First-principles data

According to DFT-r2SCAN, apatite-type Sr5(PO4)3F has a frequency ω of the strongest infrared-active mode of 1017 cm^-1, an integrated molar absorption coefficient of the strongest IR band of 4411 km/mol, a total infrared absorption intensity of 11548 km/mol and a highest polar longitudinal optical phonon frequency of 1106 cm^-1.

At the r²SCAN+U level, K2Mn3V2O8(CO3) [P63/m] shows a constant-volume specific heat capacity at 298 K of 0.661 J/g·K.

According to PBEsol+U, SrPd4O8 [R-3m] has a highest polar longitudinal optical phonon frequency of 603 cm^-1.

According to DFT-r2SCAN, perovskite KMgF3 [Pm-3m] has a first-neighbor distance r(Mg–F) of 1.99 angstrom and a first-neighbor distance r(K–F) of 2.81 angstrom.